{"formula": "ordered Hf0.5Ti0.5Se2", "sg": "P21", "xc": "SCAN", "mean electron mass [m_e]": 0.75}